First-principles data

TaNb5AsP5 [P1], neutral P interstitial, 48-atom cell, from the pure elements by HSE (remark: doubtful) -> defect formation enthalpy ΔHf 3.52 eV